ScP2S4I [P4/mmm]; GGA-PBEsol; density of electronic states g(E) within roughly 0.2 eV on either side of the Fermi level 0.281 states/eV per atom
SiTi [I-4m2]; LDA; density of electronic states g(E) within roughly 0.2 eV on either side of the Fermi level 0.405 states/eV per atom; average v<sub>F</sub> 3.942 10⁵ m/s
As<sub>3</sub>I<sub>3</sub>Sb<sub>4</sub> [C2/m]; PBE+D3(BJ); density of electronic states g(E) within roughly 0.2 eV on either side of the Fermi level 0.439 states/eV per atom
titanium mercury lead carbide Ti<sub>4</sub>HgPbC<sub>2</sub> [P-6m2]; GGA-PBE; density of electronic states g(E) within roughly 0.2 eV on either side of the Fermi level 0.404 states/eV per atom